compound	space group	system	method	remark	result
glassy In2O3	-	In atom (neighbours O at 2.07, 2.09, 2.17, 2.18 and 2.30 Å; nearest metal In at 3.14 Å; 5.12 Å from the defect) at an O vacancy holding one H (charge 0; as H on metal; the missing O was bonded to 3 In; nearest metals In at 1.6 Å, In at 2.1 Å, In at 2.4 Å, In at 3.1 Å and In at 3.8 Å)	LAK on r2SCAN geometries	a learned potential made the glass; this form is never the stable one in HSE06	net s spin on the atom (in its PAW sphere) 0.004 electrons; net p spin on the atom (in its PAW sphere) 0.002 electrons; net d spin on the atom (in its PAW sphere) 0.001 electrons
alpha-quartz silica	-	Hg atom occupying a Si lattice site (HgSi), μ_tot(q = 0) = 0 μB, μ_tot(q = -1) = 1 μB, q = 0 in a metastable atomic configuration	HSE	a lower electronic state was found; such barriers missed their lab check, and real ones can be far lower	classical capture barrier from the configuration-coordinate curves (hole capture at charge -1) 0.82 eV; Marcus capture barrier (hole capture at charge -1) 0.25 eV
Cl⁺ + Hf + 2e⁻ channel in the electron ionization of gas-phase HfCl	-	-	r2SCAN-D4//ωB97X-D3(BJ)	not checked against measurements; an atom's spin-orbit lowering may be too small	thermochemical threshold energy at 0 K 18.14 eV
gas-phase reaction CH3CH2I → C2H4 + HI	-	-	PBE0-D3(BJ)	-	magnitude of the transition state's imaginary frequency 1372 cm-1; C-H distance in the transition state (breaking bond) 1.254 Å; C-I distance in the transition state (breaking bond) 3.044 Å; I-H distance in the transition state (forming bond) 2.141 Å
amorphous GaZnO_x (Ga/Zn = 1/1)	-	O atom (bonded to 1 Ga and 3 Zn; to 4 Zn without the defect; 2.68 Å from the defect) at an O vacancy holding one H (charge -1; as H on metal; the missing O was bonded to 1 Ga and 3 Zn; nearest metals Ga at 1.5 Å, Zn at 1.7 Å, Zn at 1.8 Å, Zn at 2.0 Å and Ga at 3.3 Å)	r²SCAN	such values missed their lab check; a learned potential made the glass; metals trap two of the electrons, and in HSE06 such forms are almost never as stable as charge +1	quadrupole coupling C_Q of ¹⁷O 1.69 MHz; field-gradient asymmetry η 0.08
wurtzite GaN with Mg on 12.5% of the cation sites and Ti on 12.5% of the cation sites	-	stress-free, one quasi-random Ga36Mg6Ti6N48 cell	HSE	not checked against measurements	static permittivity perpendicular to c (at fixed strain) 10.26; static permittivity along c (at fixed strain) 11.98
a-InGaZnO (In:Ga:Zn = 1:1:2)	-	O atom (bonded to 1 In, 1 Ga and 1 Zn at 1.89 to 2.03 Å), sample 4, generated by quenching, no defect introduced	HSE06 on r2SCAN geometries	such values missed their lab check; a learned potential made the glass	quadrupole coupling C_Q of ¹⁷O 4.46 MHz
(La, F)-codoped Hf0.5Zr0.5O2 in the antipolar Pbca structure (6.25% cation and 3.12% anion substitution, respectively)	-	zero external stress, random alloy modelled by one Hf15Zr15La2O62F2 SQS	GGA-PBEsol	not checked against measurements	calculated band gap (counting any defect levels) 3.83 eV
low-density amorphous InGaZnO4 (4.75 g/cm³)	-	O atom (bonded to 1 In, 1 Ga and 2 Zn; 3.29 Å from the defect) at an O vacancy holding one H (charge +1; as H on metal; the missing O was bonded to 1 In, 2 Ga and 1 Zn; nearest metals Ga at 1.9 Å, Ga at 2.2 Å, In at 2.3 Å, Zn at 2.5 Å and Ga at 3.0 Å)	LAK on r2SCAN geometries	such values missed their lab check; a learned potential made the glass	quadrupole coupling C_Q of ¹⁷O 2.18 MHz
0.25 ML O(hcp)/Ru(0001)-(2×2)	-	O atom (bonded to Ru, and to 3 Ru of the surface; one of 2 alike) of intact adsorbed RuO4, 0.99 nm⁻² coverage	RPBE ΔSCF on r2SCAN+rVV10 geometries	its lab check passed, but had no case like this; partly dissociated, with a bond stretched by over 18%; at best metastable, as a reacted form is lower	core-level O 1s binding energy (from the Fermi level, calibrated to one measured line) 530.41 eV
(111)-oriented SrTiO3/SrZrO3 perovskite superlattice	-	layers 3 and 1 cation planes thick, unstressed P-1 cell, pseudo-cubic axes ordered a ≤ b ≤ c, one domain at 0 K, strain held fixed	r2SCAN+rVV10 with PBEsol's Born charges and ε∞	this method missed its lab check; omits the quantum motion that keeps real SrTiO3 non-polar	mean static permittivity 258; static permittivity normal to the layers 139; static permittivity along a 233; static permittivity along b 302; static permittivity along c 238
amorphous InZnO_x (In/Zn = 1/5)	-	O atom (bonded to 1 In and 3 Zn; 3.64 Å from the defect) at interstitial H (charge +1; as a hydroxyl; nearest metals Zn at 2.3 Å, Zn at 2.4 Å, Zn at 2.4 Å, Zn at 2.5 Å and Zn at 2.9 Å)	r²SCAN	not checked against measurements; a learned potential made the glass; includes a lasting rearrangement of the glass; without the cell's charged background, about 0.2 eV higher per unit of positive charge; with the core hole its sign may differ	initial-state O 1s binding-energy shift (relative to its element's mean in the defect-free film) -0.13 eV; initial-state O 1s binding-energy shift (relative to the same atom without the defect) 0.03 eV
clean monoclinic HfO2(-111) slab	-	O atom (bonded to H and C, and to Hf of the surface) of intact adsorbed acetic acid, 0.76 nm⁻² coverage	r2SCAN on r2SCAN+rVV10 geometries	at best metastable, as a reacted form is lower	Bader charge of O (ground state) -1.16 e; Bader charge of O (with the core hole, counting its charge) -0.76 e; adsorbate's gain of Bader electrons with the core hole (which overstates the charge transfer) 0.26
B-doped polar orthorhombic HfO2 (Pca2₁) with B on 12.5% of cation sites and charge-compensating vacancies on 3.12% of O sites	-	no applied stress, one quasirandom Hf28B4O62 supercell, single-domain homogeneous reversal, Pbcm-mediated, O crossing from one side of the cation planes to the other	HSE06 on r2SCAN+rVV10 geometries	-	calculated band gap (at the transition state) 5.23 eV
gas-phase electron-impact dissociative ionization NbOCl3 + e⁻ → O⁺ + NbCl3 + 2e⁻	-	-	ωB97M-V//ωB97X-D3(BJ)	not checked against measurements	thermochemical threshold energy at 0 K 21.08 eV
bare Ir(111)	-	surface Ir atom (bonded to 9 Ir, and to O of the adsorbate; 0.1 Å above the adsorbate-free surface's top heavy atom) beside reacted HCHO (split into CHO (on Ir) and H (on Ir)), coverage 0.98 per nm²	r2SCAN ΔSCF on r2SCAN+rVV10 geometries	other products may be lower	core-level Ir 4f7/2 binding energy (from the Fermi level, calibrated to one measured line) 60.64 eV; core-level Ir 4f7/2 binding-energy shift (relative to the substrate's own line) -0.17 eV; initial-state part of the Ir 4f7/2 shift (relative to the substrate's own line) -0.21 eV; final-state (screening) part of the Ir 4f7/2 shift (relative to the substrate's own line) 0.04 eV
gas-phase reaction Ni(vtms)(CO)3 → Ni(vtms)(CO)2 + CO	-	vtms: vinyltrimethylsilane	a collision-limit estimate on ωB97M-V//PBE0-D3(BJ)	not checked against measurements	log10 of an upper bound on the high-pressure rate constant in s⁻¹ (200 °C) 12.0; log10 of an upper bound on the high-pressure rate constant in s⁻¹ (300 °C) 13.0
gas-phase reaction WOI2 → WI2 + O	-	-	optB88-vdW//PBE0-D3(BJ)	not checked against measurements	reaction enthalpy at 298 K 783.6 kJ/mol
B in place of one Si atom 4.2 Å below the Si-terminated TaSi2(10-12) surface	-	-	r2SCAN+rVV10 on rescaled rev-vdW-DF2 geometries	the same calculation in rev-vdW-DF2 missed its lab check on pure metals	substitution energy (B taken from gaseous BH3 minus 3/2 H2, Si returned to solid Si) 0.55 eV
titanium nitride (TiN)	Fm-3m	relaxed [100] tensile loading at a fixed hydrostatic pressure of 8 GPa, with the pressurized crystal as the stress and strain reference	r²SCAN	-	transverse strain (perpendicular to the load and to [010], at 1% tensile strain) -0.2 %; transverse strain (perpendicular to the load and to [010], at 2.5% tensile strain) -0.4 %; transverse strain (perpendicular to the load and to [010], at 5% tensile strain) -0.8 %; transverse strain (perpendicular to the load and to [010], at 7.5% tensile strain) -1.1 %
SiH3/Ti5Si3(0001) with mixed Si/Ti termination	-	-	rev-vdW-DF2	the program warned about an electronic state	net Bader charge on the adsorbate -0.71 e; work function change on adsorption (one adsorbate per 1.44 nm²) 0.02 eV; highest harmonic wavenumber of the adsorbate 2110 cm-1
solid Ir(C5H7O3)3 (C5H7O3 has SMILES COC(=O)C=C(C)[O-])	-	molecular crystal, space group P-1, 2 formula units per primitive cell, hypothetical packing copied from the Al analogue	PBE0-D4//rev-vdW-DF2	the same calculation in rev-vdW-DF2 missed its lab check on differences between like compounds	static sublimation energy (no vibrations) 128.8 kJ/mol; sublimation enthalpy at 298 K (estimated as the static energy minus 2RT) 123.8 kJ/mol; D4 dispersion part of the static sublimation energy 136.2 kJ/mol
H2O + Ti(OH)3(OTiF3) reaction yielding TiF3(OH) + Ti(OH)4 in water	-	pure water as a continuum only, non-dissociated solutes at 1 mol/L	PBE0-D3(BJ)/SMD//B3LYP-D4	checked against only a few measurements	Gibbs energy of reaction at 25 °C 16.8 kJ/mol
manganese at the Σ3 (111) coherent twin boundary with a [1-10] tilt axis in fcc rhodium	-	substitutional solute on the Rh site, 1.33 atoms nm⁻²	DFT-LDA	-	magnetic moment of the Mn solute 2.67 μB
CoSi2	Fm-3m	free-standing 1.84 nm thick (111) film, 18 atomic layers, both faces Si-terminated and cut 0.77 Å above the next Co layer, with 8.2 F atoms/nm² adsorbed in an ordered layer on the top face, 300 K, current along [10-1], by projection on atomic spheres	r²SCAN	partly reconstructed from the ideal cut	share of the ballistic conductance (layer 6 from the top, Si) 1.4 %; share of the ballistic conductance (layer 7 from the top, Si) 1.4 %; share of the ballistic conductance (layer 8 from the top, Co) 11.2 %; share of the ballistic conductance (layer 9 from the top, Si) 1.7 %; share of the ballistic conductance (layer 10 from the top, Si) 1.5 %; share of the ballistic conductance (layer 11 from the top, Co) 13.7 %
organosilicate glass (SiCOH) with two methyl groups to three Si (modelled as Si27C18O45H54)	-	one CH4 molecule, at one cell's bottleneck, centred 1.98 Å from the nearest atom of the undisturbed glass, closest contact H to H 2.02 Å	r2SCAN on r2SCAN+rVV10 geometries	not checked against measurements; the glass is a bond-switching model; one of the path's saddles is unconfirmed, so the barrier may be too low	barrier to permeation (highest point of the easiest path through the glass, relative to the free gas) 0.22 eV; barrier to diffusion (highest point of the easiest path through the glass, relative to the lowest site) 0.31 eV
hexagonal lanthanum oxide	P-3m1	Co_{i} diffusion, path: the lowest for long-range travel within one plane, charge 0	GGA-PBEsol	not checked against measurements	migration barrier 0.59 eV
the gas-phase dissociative electron attachment e⁻ + TeMe(CF3) → Te(CF3) + CH3⁻	-	-	ωB97M-V//ωB97X-D3(BJ)	not checked against measurements	thermochemical threshold energy at 0 K 2.28 eV
β-silicon nitride	-	Mg atom occupying a Si lattice site (MgSi), q = -2, n_def = 1 × 10²⁰ cm⁻³, no scattering by free carriers	r2SCAN + T-matrix and Boltzmann transport	this method missed its lab check on dopants that give free carriers; the defect's scattering is probably a little low; this method makes the pure crystal's conductivity far too high	lattice thermal conductivity at 300 K (perpendicular to c) 83.8 W/(m K); lattice thermal conductivity at 300 K (along c) 155 W/(m K)
Pt2Al	Pnma	r2SCAN structure, axes b < a < c	r²SCAN	-	product ρλ of resistivity and mean free path (constant mean free path, along a) 23.9 ×10⁻¹⁶ Ω m²; product ρλ of resistivity and mean free path (constant mean free path, along b) 14.6 ×10⁻¹⁶ Ω m²; product ρλ of resistivity and mean free path (constant mean free path, along c) 12.3 ×10⁻¹⁶ Ω m²; product ρλ of resistivity and mean free path (constant mean free path, from the conductivity's mean over directions) 15.7 ×10⁻¹⁶ Ω m²
Ta(NH)Br(ads) → Ta(NH)(ads) + Br(ads) on ε-TaN(10-11) (N termination)	-	-	harmonic transition-state theory on optB88-vdW//rev-vdW-DF2	the same calculation in rev-vdW-DF2 missed its lab check on barriers	log10 of the forward rate constant in s⁻¹ (200 °C) 7.7; log10 of the forward rate constant in s⁻¹ (300 °C) 8.5; log10 of the forward rate constant in s⁻¹ (400 °C) 9.1; log10 of the backward rate constant in s⁻¹ (300 °C, per site at unit coverages) 9.7
a-InGaZnO (In:Ga:Zn = 4:1:1)	-	O atom (bonded to 2 In and 1 Zn; 3.97 Å from the defect) at interstitial H (charge -1; as a hydroxyl; nearest metals In at 2.5 Å, Zn at 2.6 Å, In at 2.7 Å, In at 2.7 Å and In at 3.0 Å)	HSE06 on r2SCAN geometries	such values missed their lab check; a learned potential made the glass; it may ionize in a larger cell; metals trap two of the electrons, and in HSE06 such forms are almost never as stable as charge +1	quadrupole coupling C_Q of ¹⁷O 5.20 MHz